Simulation summary

With DFT-PBE, we obtain for a (110)-oriented surface of AlMoTi2 [#225] (6.7 Å film) (remark: doubtful: it includes the strain energy of another functional's geometry) a surface energy σ of 2.06 J/m2.

Calculations on the (001) surface of YInN2 [I41/amd] (4.6 Å film) with DFT-PBEsol yield a surface energy σ of 1.06 J/m2.